Computed values

r²SCAN+U run on V12Sr16O39 (P1) (remark: the magnetic order is undecided) finished: net spin moment = 0.03 Bohr magnetons per atom
r2SCAN run on Er2Si2O7 (P21/c) (remark: 4f moments left out) finished: net spin moment = 0.00 Bohr magnetons per atom